Task: estimate the DFT-PBEsol result for F6GeTl2(110) surface (Fm-3m, No. 225) (thickness t = 6.0 Å).
Answer: VBM depth below vacuum 7.87 eV

Q: What does DFT-HSE06 give for GeK2MgS4(100) surface (I-42m, No. 121) (thickness t = 11.4 Å)?
A: The VBM depth below vacuum is 6.80 eV.

Task: estimate the r2SCAN+rVV10 result for GePtTe(010) surface (Pca21, No. 29) (thickness t = 6.3 Å).
Answer: VBM depth below vacuum 5.30 eV

Task: estimate the DFT-r2SCAN result for Cl4Cs2O2Os(100) surface (I4/mmm, No. 139) (thickness t = 14.4 Å).
Answer: VBM depth below vacuum 6.12 eV

Task: estimate the DFT-r2SCAN result for LuNbO4(001) surface (C2/m, No. 12) (thickness t = 6.7 Å).
Answer: VBM depth below vacuum 7.53 eV

Task: estimate the DFT-r2SCAN result for Ba2Sb2Sr(11-20) surface (P-3m1, No. 164) (thickness t = 8.6 Å).
Answer: VBM depth below vacuum 3.14 eV

Task: estimate the DFT-HSE06 result for AgCl3Mg(10-10) surface (P-31m, No. 162) (thickness t = 22.7 Å).
Answer: VBM depth below vacuum 8.26 eV

Task: estimate the DFT-PBEsol result for the (001) surface of Fr5HF4 (I4/m) (12.3 Å film).
Answer: VBM depth below vacuum 3.22 eV

Task: estimate the DFT-r2SCAN result for Bi2SSe2(010) surface (Pnma, No. 62) (thickness t = 4.1 Å).
Answer: VBM depth below vacuum 6.00 eV

Task: estimate the HLE16 result for Ca2LaO6Sb(001) surface (P21/c, No. 14) (thickness t = 16.5 Å) (remark: doubtful: the cells may differ in a second way, such as a distortion that only some of them made, so their differences needn't come from the stated change).
Answer: VBM depth below vacuum 5.65 eV

Task: estimate the sX-LDA result for the (11-20) surface of Ca3SeC3 (P-6m2) (10.1 Å film).
Answer: VBM depth below vacuum 3.51 eV

Task: estimate the SG4 result for Cs2LiSb(010) surface (Cmcm, No. 63) (thickness t = 8.7 Å).
Answer: VBM depth below vacuum 1.38 eV

Q: What does GAM give for AlCl6Fr2K(110) surface (Fm-3m, No. 225) (thickness t = 11.2 Å)?
A: The VBM depth below vacuum is 6.26 eV.

Q: What does rVV10 give for a 2D sheet of GaIn7Se8 (R3m, No. 160) (1 ML)?
A: The VBM depth below vacuum is 6.07 eV.

Q: What does SG4 give for GaI5Rb4(100) surface (I4, No. 79) (thickness t = 16.9 Å)?
A: The VBM depth below vacuum is 4.87 eV.

Q: What does DFT-HSE06 give for GaIn3P2Sb2(11-20) surface (R3m, No. 160) (thickness t = 8.6 Å)?
A: The VBM depth below vacuum is 5.26 eV.

Q: What does HISS give for a (11-20) film of MgTi3O6 (about 8 Å thick (on the ordered crystal's own axes))?
A: The VBM depth below vacuum is 4.71 eV.

Task: estimate the DFT-r2SCAN result for a (001)-oriented film of GeTe2 (thickness t ≈ 12 Å).
Answer: VBM depth below vacuum 5.39 eV

Q: What does DFT-r2SCAN give for N2OTi2(010) surface (Cmc21, No. 36) (thickness t = 12.0 Å)?
A: The VBM depth below vacuum is 4.88 eV.

Task: estimate the DFT-PBEsol result for the (11-20) surface of SrZnBiH (P3m1) (6.7 Å film).
Answer: VBM depth below vacuum 4.23 eV

Q: What does DFT-HSE06 give for Cl6LiPbRb(11-20) surface (P312, No. 149) (thickness t = 6.6 Å)?
A: The VBM depth below vacuum is 8.56 eV.

Task: estimate the sX-LDA result for the (11-20) surface of SrGa2Si2 (P-3m1) (8.4 Å film) (remark: doubtful: this k-mesh is coarse for a metal).
Answer: VBM depth below vacuum 3.48 eV

Q: What does N12 give for La2O5Te2Zr2(101) surface (I4/mmm, No. 139) (thickness t = 4.1 Å)?
A: The VBM depth below vacuum is 3.86 eV.

Q: What does LAK give for AsIn2P(010) surface (Pmc21, No. 26) (thickness t = 21.9 Å)?
A: The VBM depth below vacuum is 5.19 eV.

Task: estimate the DFT-HSE06 result for AlAuS2(10-10) surface (R-3m, No. 166) (thickness t = 10.2 Å).
Answer: VBM depth below vacuum 6.00 eV

Q: What does DFT-PBEsol give for SiSn(001) surface (P4322, No. 95) (4.5 Å film with H-terminated surfaces)?
A: The VBM depth below vacuum is 5.49 eV.

Task: estimate the r2SCAN+rVV10 result for HgSe2Zn(010) surface (Cm, No. 8) (thickness t = 10.3 Å).
Answer: VBM depth below vacuum 5.72 eV

Q: What does r2SCAN+D3(BJ)-ATM give for Cs2S4SrZn2(010) surface (C2/m, No. 12) (thickness t = 4.1 Å)?
A: The VBM depth below vacuum is 3.94 eV.

Task: estimate the DFT-PBEsol result for zinc blende ClLi(110) surface (thickness t = 15.4 Å).
Answer: VBM depth below vacuum 7.56 eV

Task: estimate the DFT (LDA) result for a 2D sheet of S3Se5Sn3Ti (Pm, No. 6) (1 ML) (remark: doubtful).
Answer: VBM depth below vacuum 6.24 eV

Q: What does HSE12 give for I3InMn(001) surface (C2/m, No. 12) (thickness t = 10.6 Å) (remark: not the ground state)?
A: The VBM depth below vacuum is 6.43 eV.

Q: What does mTASK give for the (11-20) surface of AgAlSe2 (P3m1) (5.6 Å film)?
A: The VBM depth below vacuum is 5.65 eV.